Ni3Al (Pm-3m), on the lattice of Ni3Sb; DFT-PBEsol; ⟨d_NN⟩ 2.603 Å; mean bond length between the Al site and its 12 nearest neighbours 2.603 Å
CsCu3S2 (P-3m1, no. 164); DFT-HSE06; calculated direct band gap 2.327 eV
KMoAl2F6 (Fm-3m); DFT (LDA); net magnetization 0.30 μB per atom
ordered BaZr0.5Ti0.5O3 (P4/mmm, no. 123), under biaxial strain of +1% in the (100) plane; PET-MAD-S 1.6 (machine-learned potential); cell volume per atom 14.0 Å3/atom